Eu3Pd2Sn2 (Pbcm); DFT-r2SCAN; ΔEf: -0.85 eV per atom